Simulation summary

crystal, case, method, remark, result
bulk SnO2 (P42/mnm) in which Br substitutes for 3.12 mol% of the O (dopant density 1.7×10²¹ cm⁻³), "periodic array of neutral dopants, at the undoped r2SCAN lattice, site symmetry m, no spin-orbit coupling", TASK on r2SCAN geometries, "the same calculation in HSE06 missed its lab check; another form is close in energy, and other methods may prefer it", EF − EV 4.052 eV; blue shift of the absorption edge 1.636 eV; conduction-electron optical mass m_opt 0.479 m0; ωp (unscreened) 2.23 eV
"(NH2 + H)/AlN(10-10) (one Al-NH2 bond per top Al, one N-H bond per top N)", "N atom (in AlClH2N; bonded to 2 H and Al; accepting 2 H bonds from N, donating an H bond to N) of the adsorbed product of the step N-AlMeCl* + NH3 → N-AlCl(NH2)* + CH4 (earlier: AlMe2Cl monomer binds at N-H and loses Me as CH4), coverage = 1.08/nm2", PBEsol ΔSCF on r2SCAN+rVV10 geometries, not checked against measurements; the product may have lower forms, XPS chemical shift of N 1s vs. N bonded to 3 H in NH3(g) -3.65 eV
bare Ru(0001) surface, "reaction C2H5O* → C2H5* + O* at a full inhibitor layer of ethanol (bound by EtOH → C2H5O* + ½ H2; 5.7 per nm²), surface cell area 1.57 nm²", optB88-vdW//r2SCAN+rVV10, r2SCAN+rVV10 missed its lab check on layers' densities and losses; the products may lie far above their lowest places; the reference surface relaxed to a lower form, reaction energy excluding product desorption 0.39 eV
a-SiO2 (4.1 OH/nm²), "reaction O-H* + Hf(NEtMe)4 → O-Hf(NEtMe)3* + HNEtMe (Hf(NEtMe)4 = tetrakis(ethylmethylamido)hafnium) at a full inhibitor layer of (dimethylamino)trimethylsilane (bound by SiMe3(NMe2) + H* → SiC3H9* + C2H7N; 2.8 per nm²), 1.45 nm² supercell, gas pressure 10 Pa", transition-state theory on r2SCAN+rVV10, not checked against measurements; an unconfirmed saddle; one patch of a glass that a learned potential made; the slab has a lower form; with estimated vibrations, "Arrhenius parameter Ea for the rate constant from the adsorbed state at 250 °C 1.83 eV; log10(ν / s⁻¹) of the reaction out of the adsorbed state at 250 °C 8.7; lg(k/s⁻¹) for the reaction starting from the adsorbed state, 250 °C -8.9; base-10 logarithm of the reverse rate coefficient in s⁻¹ at 250 °C 7.3; log10 of the probability of reaction per gas-surface collision at 250 °C -23.3"
fluorinated (-111) facet of m-HfO2 carrying 18.3 F per square nanometre, "ligand transfer F* + SiCl2(CH3)2 → Cl* + SiFCl(CH3)2, which hands Cl to a top Hf atom (originally bonded to 5 F and 3 O), 1.31 nm² supercell", r2SCAN+rVV10, "this method missed its lab check on barriers; a lower path may exist; includes a rearrangement after desorption; the starting site has a lower form; the surface is metastable, as it has a lower form", largest cumulative energy rise from any state to a later one on the reaction and desorption pathway 1.38 eV
Cl-terminated Si0.5Ge0.5(100)-(2×1) (one Cl per dimer atom), "methylsilane adsorbed, 1.22 nm² supercell, gas pressure 10 Pa", transition-state theory on optB88-vdW//r2SCAN+rVV10, not checked against measurements; one random arrangement of the alloy, "base-10 logarithm of the equilibrium fractional coverage of the intact adsorbate at 250 °C, without reactions -8.4"
first intermediate in the aqueous cleavage of the Si-N bond of Si(OSiH3)3-NHSiH3 (a cluster model of silicon oxynitride) by OH⁻, "3 further explicit waters, etchant at 1 mol/L, associative path; at this point: adduct", ωB97M-V/SMD//B3LYP-D4, -, WBI(Si–N_leaving) 0.71; central Si atomic charge (IAO) 1.80 e; net atomic charge of the leaving N from IAO population analysis -1.16 e
amorphous In-Ga-Zn oxide (In:Ga:Zn = 1:2:1), "O atom (neighbours Ga at 1.84 Å (which has 5 O), Ga at 1.87 Å (5 O), In at 2.08 Å (5 O)), defect-free, quenched sample 3, 1 eV broadening, energy scale calibrated to ZnO's measured peak", r2SCAN with a full core hole, not checked against measurements; a learned potential made the glass, "σ_peak (O K-edge absorption, 1st of 4 peaks) 1.09 Mb; O K-edge XAS intensity at the top of peak 2 of 4 (as a cross section) 0.76 Mb; maximum cross-section of the 3rd of 4 peaks in the O K-edge absorption spectrum 0.86 Mb; maximum cross-section of the 4th of 4 peaks in the O K-edge absorption spectrum 0.60 Mb"
bare Cu(111) surface, "reaction Ru(tmm)(CO)3 → Ru(tmm)(CO)2* + CO* (Ru(tmm)(CO)3 = tricarbonyl(trimethylenemethane)ruthenium) at a full inhibitor layer of hexanethiol (bound by HexSH → C6H13S* + ½ H2; 6.1 per nm²), 1.48 nm² supercell, gas pressure 10 Pa", transition-state theory on optB88-vdW//r2SCAN+rVV10, "not checked against measurements; a surface atom is drawn up, over an unknown barrier; from a constrained structure, not a true saddle; the final products' energy is unknown; with estimated vibrations", "log10(r_net / s⁻¹) per site at 150 °C, competing reactions neglected -98.2; log10(r_net / s⁻¹) per site at 250 °C, competing reactions neglected -79.5; log10(r_net / s⁻¹) per site at 350 °C, competing reactions neglected -66.9"
low-density amorphous InGaZnO4 (4.75 g/cm³), "O atom (bonded to 2 Ga and 1 Zn at 1.84 to 2.04 Å), no defects, quench #2", LAK on r2SCAN geometries, such values missed their lab check; a learned potential made the glass, ¹⁷O NMR quadrupolar coupling parameter C_Q 5.10 MHz
isolated neutral Si–Mo diatomic system, lowest-energy spin-unrestricted solution found, scalar-relativistic r2SCAN, -, ⟨S**2⟩ at r = 1.1 Å 2.01; ⟨S**2⟩ at r = 1.2 Å 2.01; ⟨S**2⟩ at r = 1.3 Å 6.02; ⟨S**2⟩ at r = 1.4 Å 6.02; ⟨S**2⟩ at r = 1.5 Å 6.03; ⟨S**2⟩ at r = 1.6 Å 6.04
(0001)-oriented wurtzite-type GaN between N-terminated MoN(0001) electrodes at zero bias, "abrupt single-domain model, 8 cation planes across the film, NiAs-type MoN lattice-matched to the film by strain, polarization pointing toward higher plane numbers", r2SCAN+rVV10, not checked against measurements; an electrode reconstructed, average cation Bader charge in cation layer 7 1.62 e; average cation Bader charge in cation layer 8 1.68 e